When a sheet of Sb2Se2Te (R3m) (3 layers) is calculated with LDA (remark: doubtful), the electron affinity is 4.31 eV.
When AlInO3(10-10) surface (P6_3/mmc) (11.3 Å film) is calculated with HSE06@PBE, the electron affinity is 3.89 eV.
When β-trisilicon tetranitride(0001) surface (7.3 Å film) is calculated with vdW-DF-cx, the electron affinity is 3.94 eV. As measured, Si3N4 (amorphous) has an electron affinity of 2.1 eV.
When 4H-zinc monosulfide(10-10) surface (16.7 Å film) is calculated with HSEsol, the electron affinity is 3.68 eV. When ZnS (phase not stated) is measured, the electron affinity is 3.9 eV (300 K).
We ran r2SCAN+D3(BJ) on a sheet of In4Ga2TeSe5 (Cm) (2 layers) and found that its electron affinity is 4.37 eV.
We ran PBEsol on InGaAl2Sb4(0 1 0) surface (Cm) (4.4 Å film) and found that its electron affinity is 3.81 eV.
We ran PBE+D3(BJ) on a sheet of BiSbTe2Se (remark: doubtful) and found that its electron affinity is 4.72 eV.
When cadmium monosulfide(11-20) surface (P6_3/mmc) (11.5 Å film) is calculated with LDA, the electron affinity is 5.37 eV. Experimentally, CdS (P63mc) has an electron affinity of 4.6 eV.
When ordered MgS0.8Se0.2(11-20) surface (R3m) (8.1 Å film) is calculated with PBE+D3, the electron affinity is 2.99 eV.
We ran PBEsol on the (11-20) surface of CdHgSSe (R3m) (4.2 Å film) and found that its electron affinity is 4.09 eV.
We ran r2SCAN on GaAl2P2As(1 0 0) surface (Imm2) (11.7 Å film) and found that its electron affinity is 4.31 eV.
We ran PBE on ZnLa2P2Te(11-20) surface (P-6m2) (4.6 Å film) and found that its electron affinity is 3.57 eV.